Compound  Symmetry  Case  Functional  Remark  Result
bare Ge(100), with buckled dimers (p(2×2))  -  C atom (in CH3; bonded to 3 H, and to Ge of the surface) of the adsorbed product of the step AlMe2(OiPr) → AlMe(OiPr)* + Me*, coverage 0.78 per nm²  r2SCAN ΔSCF on r2SCAN+rVV10 geometries  its lab check passed, but had no case like this; the product may have lower forms  C 1s binding energy (referenced to the vacuum level of the adsorbate-free surface, calibrated to one measured line) 288.63 eV
ordered Hf0.5Zr0.5O2  Pc, No. 7  N atom occupying an O lattice site (NO), at an O site coordinated by 2 Hf and 1 Zr (mean distance 2.11 Å), magnetic moment 0 μB in charge state +1 and 1 μB in charge state 0  HISS  a lower electronic state was found; one charge is never the lowest (negative U); one vibration describes it poorly; from an extrapolated curve; such values missed their lab check  SHR in charge state 0, from the geometry of charge state +1 120
alpha-Al2O3  R-3c  Re on Al's site, net spin 2 μB at charge +2 and 3 μB at charge +1  DFT-HSE06  -  total mass-weighted distortion ΔQ (+2/+1) 1.06 amu^½ Å; largest single-atom relaxation between charge states +2 and +1 0.11 Å
α-quartz SiO2(0001) with 9.7 F per nm²  -  recoil ejection of SiF2 from the surface, simulated at 0 K in a 1.44 nm² cell, one trajectory: SiF2 (2 Si-O bonds to the surface, Si 1.29 Å below the highest atom) kicked as a whole along the outward normal with 17.83 eV, the departing fragment being the kicked atoms plus any ligands held on them, less any that have broken away  r2SCAN molecular dynamics  may be off, as the trajectory didn't conserve energy well  spin moment integrated in the departing fragment's atomic spheres at 7.5 fs 0.00 Bohr magnetons; spin moment integrated in the departing fragment's atomic spheres at 16.46 fs 0.00 Bohr magnetons; spin moment integrated in the departing fragment's atomic spheres at 26.15 fs 0.00 Bohr magnetons; spin moment integrated in the departing fragment's atomic spheres at 42.21 fs 0.00 Bohr magnetons; spin moment integrated in the departing fragment's atomic spheres at 79.44 fs 0.00 Bohr magnetons; spin moment integrated in the departing fragment's atomic spheres at 157.06 fs 0.00 Bohr magnetons